We ran rev-vdW-DF2 on Co(CH2CHCH)* on Co/Si-terminated CoSi2(110) (remark: some starts fell apart, so it may be short-lived) and found that its closest Co(ads)–Si(surf) contact is 2.27 Å, its shortest Co_ads–Co_surf distance is 2.54 Å, its closest C(ads)–Si(surf) contact is 1.87 Å, its closest C(ads)–Co(surf) contact is 2.22 Å, its maximum Co–C bond distance in the adsorbate is 2.13 Å and its maximum C–H bond distance in the adsorbate is 1.12 Å.
When the Si monovacancy on the Si termination of MnP-type PdSi(001) (ideal surface with the energetically preferred termination) is calculated with PBEsol + transition-state theory with r2SCAN vibrations (remark: the same calculation in r2SCAN missed its lab check on pure metals' adatoms; its lowest form is 2 × Si vacancy plus Si adatom; a lower path may exist; a lower form of the defect may exist; may depend on the cell's size; may not be converged with the cell's size; this ideal face wouldn't be stable in equilibrium), the log10 of the defect diffusion coefficient along [010] in cm²/s at 300 °C is -12.5.
We ran r2SCAN on HSE06 geometries on C on O's site next to Si on Hf's site in HfO2 [Pca21] (charge -1, spin 1/2, on the O site with 4 Hf at a mean 2.18 Å, about C1 symmetry, nucleus: O with 1 Si at 1.69 Å and 2 Hf at 2.07 to 2.24 Å, 2.64 Å from the atom with the most spin) (remark: this charge is never the stable one; the electron may be partly the host's own) and found that its electric quadrupole interaction constant eQV_zz/h of O-17 is 3.26 MHz and its local spin population from Voronoi analysis is 0.032 electrons.
We ran rev-vdW-DF2 on gaseous Ba2(C9H19N4)4 in the saturated vapor over solid Ba2(C9H19N4)4 (C9H19N4 has SMILES CC(=CC(C)=NN(C)C)[N-]N(C)C) (crystalline molecular solid, P-1 symmetry, primitive-cell Z = 1) (remark: this method missed its lab check on differences between like compounds; melting and decomposition are ignored; this method overstates metal-organics' vapor pressures, on average over tenfold; a very soft mode may overstate the entropy and pressure; this functional's sublimation energies depend on the pseudopotentials) and found that its y_i at T_sat(1 Torr) is 1.8e-05.
When the reaction Si2H6(g) → SiH3* + SiH3* (dissociative adsorption; SiH3 goes to the N atom and SiH3 to the Al atom) at two bonded surface atoms (bare Al and bare N) on adsorbate-free AlN(10-10) (1.23 nm² supercell) is calculated with r2SCAN+rVV10 (remark: other bonds change too), the TS bond length of the new Si-N bond is 1.74 Å, the TS bond length of the new Si-Al bond is 2.56 Å, the Si-Si distance at the transition state (a bond that the reaction breaks) is 2.67 Å and the imaginary wavenumber of the transition state (lower limit) is 281 cm^-1.
We ran r2SCAN molecular dynamics on one impact of a neutral 25 eV Ar atom on rearranged form of amorphous Al2O3 with F (incident along the normal, aimed at a point 0.1 Å from the highest atom, which is F, on a line that passes 0.07 Å from F 1.3 Å above the top and 0.98 Å from Al at the top, slab at 0 K) (remark: one trajectory, not a mean; a learned potential made the glass) and found that its highest single-atom fluorine recoil energy in the target is 15.52 eV.
When the V_Zr–F complex in ZrB2 [#191] (F coordination: 1 B, incl. E_f(V_Zr) vs. elemental Zr, F source: HF, H2 released) is calculated with r2SCAN (remark: not checked against measurements), the E_sol (no ZPE) is 7.62 eV and the ZPE-corrected solution energy is 7.57 eV.
When outward diffusion of S at the Ru(10-10) surface (1.4 S atoms/nm², from its most stable site 2.15 to 4.3 Å deep to that on the surface) is calculated with BEEF-vdW on rescaled rev-vdW-DF2 geometries (remark: not checked against measurements; metastable, as a structure with a displaced host atom lies lower; the saddle leads to a state with a displaced host atom; not the effective barrier, as the route passes a lower minimum that would trap the atom), the saddle-point energy relative to the initial site, ZPE not included is 0.10 eV.
When the band of the Hf-O stretch of O bonded to Hf and three La (mixed with the La-O stretch of O bonded to Hf and three La; one mode per cell) at the reacting site before the step O-HfCl3* + H2O → O-HfCl2(OH)* + HCl (earlier: HfCl4 binds at O-H and loses Cl as HCl) on hydroxylated hexagonal La2O3(0001) surface with 10.0 OH/nm² (cell area 1.2 nm²) is calculated with r2SCAN+rVV10 (remark: such values missed their lab check in r2SCAN+rVV10; one of several forms of this termination), the harmonic frequency ω is 650 cm^-1 and the harmonic wavenumber with deuterium substituted for hydrogen is 665 cm^-1.
We ran ωB97M-V//r2SCAN+rVV10 on the reaction Ga(C2H5)3(g) → Ga(C2H5)2* + C2H5* (dissociative adsorption; Ga(C2H5)2 goes to the Sb atom and C2H5 to the Ga atom) at two bonded surface atoms (bare Ga and bare Sb) on clean (110)-oriented GaSb surface (1.58 nm² surface cell) (remark: r2SCAN+rVV10 missed its lab check on barriers) and found that its forward reaction barrier from the adsorbed state is 0.32 eV, its apparent barrier referenced to separated reactants is -0.89 eV, its barrier for the reverse reaction is 0.69 eV and its max(E_j − E_i) over all states i and later states j of the reaction path is 0.32 eV.
When the removal of one surface atom as CO2(g) on diamond(111), with one H on each top C atom, after adsorbing 9.1 O per nm² (0.88 nm² surface cell) is calculated with r2SCAN+rVV10 (remark: not checked against measurements; an upper bound), the E_rem, lowest value among the sites found, any ligands sourced from the surface is 4.13 eV.
When the gas-phase ligand exchange Sc(MeCp)3 + Al(CH3)3 → Sc(MeCp)2(CH3) + Al(MeCp)(CH3)2 is calculated with PW6B95-D3(BJ)//ωB97X-D3(BJ) (remark: not checked against measurements), the ΔH of reaction at 298 K is 56.0 kJ/mol.
When a substitutional Rh impurity at the Ga site (Rh_Ga) in CuAu-ordered Ga0.5Al0.5As (chemically ordered alloy) is calculated with DD-RSH-CAM (remark: less sure for a partly filled d or f shell; a charge may not be stable), the E_c − ε(2-/-) is 0.16 eV.
When an O vacancy with added 2 H near the interface of amorphous HfO2 on amorphous SiO2 (2.7 Å into the amorphous HfO2 from interface 1) is calculated with r2SCAN (remark: one site in one model; includes a wider rearrangement of the stack; a lower structure may be missing; not checked against measurements), the E_bind(2 H) referenced to free atoms, positive for binding, q = +2 for both initial and final states is 4.97 eV and the passivation energy gain relative to 2 free H atoms (positive = bound), for a midgap Fermi level in a-HfO2 is 4.97 eV.
When a Zr atom (bonded to 4 Cl, and to 3 Co of the surface) of intact adsorbed ZrCl4 on pristine Co(0001) (1.19 nm⁻² coverage) is calculated with PBEsol ΔSCF on r2SCAN+rVV10 geometries (remark: not checked against measurements; about the mean of a spin-split line; less sure for a transition metal in a compound), the Zr 3d5/2 BE shift from Zr with 4 bonded Cl neighbors in ZrCl4 vapor (WF of the adsorbate-free surface added) is -3.78 eV.
We ran HSE06-D3(BJ)//r2SCAN+rVV10 with a ωB97M-V cluster correction on the etch step (*Ge)(*GeH)GeF2 + HF(g) → (*GeH)GeF3 + *GeH (HF breaking the Ge-Ge back bond; once the site has reacted with 1 HF) on Ge(110):H (1 H per top Ge) (1.36 nm² surface cell) (remark: r2SCAN+rVV10 missed its lab check on barriers; a higher saddle may lie on the way) and found that its ΔE‡ relative to the adsorbed reactants is 1.81 eV, its ΔE‡ measured from the separated reactants is 1.48 eV and its reverse activation barrier is 2.05 eV.
We ran r2SCAN with HSE06 band edges on La on Mg's site in MgZnO2 [Pmc21] (an ordered alloy, in the growth that favours it most, with chemical potentials relative to the elements of -4.26 eV for La and -2.66 eV for Mg) (remark: the host itself is unstable; the chemical potentials are unsure; not converged with the cell's size; not checked against measurements) and found that its formation energy (charge +1, Fermi level at VBM) is -1.91 eV and its defect formation energy at mid-gap is 0.03 eV.
When an O vacancy defect (Vac_O) in rhombohedral perovskite LaAlO3 (total magnetization (μB): 1 for q = +1, 0 for q = 0) is calculated with DD-r2SCAN (remark: such values missed their lab check), the full width at half maximum of the emission band at 0 K for electron capture at charge +1 is 0.53 eV and the emission FWHM at 0 K for hole capture in charge state 0 is 0.56 eV.
We ran RPBE//rev-vdW-DF2 on the reaction Ni(tmeda)Cl2* → Ni(tmeda)Cl* + Cl* on Al-terminated Ni2Al3(10-11) (tmeda: tetramethylethylenediamine) (remark: this method puts whole depositions too far uphill; may be bound too weakly, as this method favours another spin) and found that its reaction energy E_rxn, non-interacting separate adsorbates is -0.83 eV.
When SiHI2 adsorbed on Si-terminated NiSi2(111) precovered with 15.6 Ni per nm² (surface cell area 1.15 nm²) is calculated with rev-vdW-DF2, the closest I(ads)–Ni(surf) contact is 2.56 Å, the closest Si(ads)–Ni(surf) contact is 2.32 Å, the closest H(ads)–Ni(surf) contact is 1.65 Å, the maximum I–Si bond distance in the adsorbate is 2.67 Å and the intramolecular Si–H bond length of the adsorbed species is 1.64 Å.
When the gas-phase reaction Hf(MeCp)2(CH3)2 + cyclo[NHSiH2NHSiH2] → Hf(NHSiH2NHSiH2CH3)(MeCp)2(CH3) (second reactant: a molecular model of a silazane ring of two Si; surface modeled: silicon nitride) is calculated with transition-state theory with Eckart tunneling on r2SCAN-D4//ωB97X-D3(BJ) (remark: not checked against measurements; a structure keeps a stray imaginary mode), the base-10 logarithm of the limiting high-pressure rate constant k_∞ in cm³ molecule⁻¹ s⁻¹ at 100 °C is -25.5, the base-10 logarithm of the limiting high-pressure rate constant k_∞ in cm³ molecule⁻¹ s⁻¹ at 200 °C is -23.8, the base-10 logarithm of the limiting high-pressure rate constant k_∞ in cm³ molecule⁻¹ s⁻¹ at 300 °C is -22.7 and the base-10 logarithm of the limiting high-pressure rate constant k_∞ in cm³ molecule⁻¹ s⁻¹ at 400 °C is -21.9.
When one impact of a neutral 25 eV Ne atom on bare α-quartz SiO2(0001), closed by siloxane bridges (incident along the normal, aimed at a point 0.1 Å from the highest Si atom, on a line that passes 1.57 Å from O at the top and 1.51 Å from O 0.1 Å below the top, slab at 0 K) is calculated with r2SCAN molecular dynamics (remark: not checked against measurements; one trajectory, not a mean), the KE of reflected Ne is 5.88 eV, the ratio of outgoing to incoming kinetic energy for scattered neon is 23.5 %, the angle of emergence of the backscattered Ne from the normal is 12 degrees and the total scattering angle of reflected Ne with respect to the incident beam direction is 168 degrees.
We ran LAK on r2SCAN+rVV10 geometries on HfS2:Re (space group P-3m1) with Re substituting 11.1% of Hf, [Re_Hf] = 1.7×10²¹ cm⁻³ (layered bulk, neutral dopants in a periodic supercell, undoped r2SCAN+rVV10 lattice parameters, without SOC) (remark: not checked against measurements; one dopant per cell can't show mixed charge states) and found that its number of free carriers each dopant contributes to the host bands is 0.00.
We ran B3LYP-D4/C-PCM on the second intermediate in the aqueous cleavage of the Ge-Ge bond of GeH(GeH3)(OH)-GeH3 (a cluster model of germanium) by OH⁻ with N(CH3)4⁺ (3 further explicit waters, etchant at 1 mol/L, its parts already together, associative path; at this point: with the bond broken and a new group on the center) and found that its internuclear distance of the scissile Ge–Ge bond to the leaving group is 4.386 Å.
We ran HSE06 (partly with r2SCAN force constants) + T-matrix on Br on O's site in MgO [Fm-3m] (charge +1) (remark: not checked against measurements; the defect's scattering is probably a little low; a charged defect's resonance can depend on the cell's size) and found that its lowest resonance frequency in phonon scattering from the phase shifts, including broad resonances is 5.1 THz.
We ran LAK ΔSCF on r2SCAN geometries on an In atom (neighbours O at 2.08, 2.09, 2.11, 2.19 and 2.21 Å; nearest metal Zn at 2.94 Å) in amorphous InGaZnO_x (In/Ga/Zn molar ratio 2/1/3) (non-defective cell, melt-quench realization 7) (remark: not checked against measurements; a learned potential made the glass) and found that its In 3d chemical shift in binding energy, referenced to the average of all In sites in the defect-free film is -0.34 eV.
When the reaction MoCl5(g) + 3/2 Si3H8(g) → MoSi2(s) + 5/2 SiCl2(g) + 6 H2(g) is calculated with rev-vdW-DF2 (remark: this method missed its lab check, putting depositions too far uphill), the electronic energy change of the reaction, ΔE is -1.88 eV, the Gibbs reaction energy at 200 °C, all gases at 1 bar each is -5.42 eV, the Gibbs reaction energy at 300 °C, all gases at 1 bar each is -6.07 eV and the Gibbs reaction energy at 400 °C, all gases at 1 bar each is -6.74 eV.
When the reaction SiH4* + F* → SiH3* + HF* on Si-terminated TaSi2(10-12) precovered with 15.7 F per nm² (surface cell area 1.53 nm²) is calculated with optB88-vdW//rev-vdW-DF2 (remark: the same calculation in rev-vdW-DF2 missed its lab check on clean surfaces' barriers; the surface itself rearranges; the layer rearranges into a lower form than its reference; an adsorbed state may be short-lived; it may split as it lands; the layer rearranges into a higher form than its reference, and a lower one may exist; the layer has a lower arrangement that the search missed; the search may have missed a lower arrangement of the layer; may include a further rebuilding of the surface; a lower path, on which other bonds change too, may exist), the E_a relative to separately adsorbed reactants is 3.10 eV.
We ran r2SCAN on germanium at the coincidence-lattice interface of copper (111) with the nitrogen-terminated (0001) face of WC-type TaN (substituting for Cu 2.9 Å from the interface plane, one solute atom per 0.66 nm², matched at 4:3 surface cells, rotated by 30°, TaN strained by -0.6% and -0.6%) (remark: not checked against measurements; an idealized interface, with no sites tried inside the TaN) and found that its energy change on moving the solute from a substitutional site in bulk Cu to the segregation site is 0.04 eV.
When a zero-bias MIM junction of FE Hf0.5Zr0.5O2(001) (Pca2_1) with Cr(110) on both sides (8 cation layers, ordered cation arrangement, mismatch taken up by straining the bcc Cr, abrupt interfaces, no domain walls, P = 0 taken at cubic fluorite) is calculated with r2SCAN+rVV10 (remark: the same calculation in HSE06 missed its lab check; the electrode is strained by up to 5.4%), the Φ_n (P pointing away from the interface) is 1.65 eV, the E_C − E_F at the interface that the polarisation points towards is 1.95 eV, the Φ_p (P pointing away from the interface) is 2.97 eV and the Φ_p (P pointing toward the interface) is 2.67 eV.
We ran PBEsol + harmonic transition-state theory on rescaled r2SCAN geometries and vibrations on P migration by the interstitial mechanism in Ta2N [P-31m] (at rest P takes a site of N and pushes that atom out, in the slowest direction, along [001]) (remark: not checked against measurements; the lowest interstitial has a host atom off its site, which may take a high barrier to reach; in the undisturbed crystal it would dissolve less, bind to vacancies more strongly and perhaps move faster; one saddle of the network is mostly a move of host atoms, with an assumed prefactor; reaching this path from the most stable site may cost more) and found that its log10 of the diffusion coefficient in m²/s at 100 °C is -51.2, its log10 of the diffusion coefficient in m²/s at 400 °C is -31.3, its log10 of the diffusion coefficient in m²/s at 800 °C is -22.0, its effective activation energy of diffusivity, −k_B d(ln D)/d(1/T), at 400 °C is 3.32 eV and its common logarithm of the diffusion frequency factor D₀ in m²/s at 400 °C is -6.5.
We ran HSE06 ΔSCF on an O atom (bonded to 3 Al at 1.75 to 1.82 Å; 3.4 Å from the defect's centre; 2.1 Å into the amorphous Al2O3 from the interface) at interstitial H (charge +1; 0.3 Å into the amorphous Al2O3 from the interface) in a stack of Al2O3/As-terminated In0.5Ga0.5As(001) (remark: atoms' shifts narrowly missed their lab check; one small model of the interface; the alloy is an ordered stand-in; includes a wider rearrangement of the stack) and found that its E_B(O 1s, with defect) − E_B(O 1s, same atom without defect) is 0.78 eV.